DFT results

polar Pca2₁ phase of HfO2 with 3.12 cat.% Ba and compensating vacancies on 1.56% of O sites, lattice-matched to the polar phase's (111) plane under +3% biaxial strain, own minimum-energy orientation, cation disorder from a single Hf31BaO63 SQS | r2SCAN+rVV10 | effective coordination number of barium: 7.0 | average bond length of Ba: 2.613 Å | effective coordination number of hafnium: 6.4 | average bond length of Hf: 2.135 Å | effective coordination number of oxygen: 3.2 | average bond length of O: 2.137 Å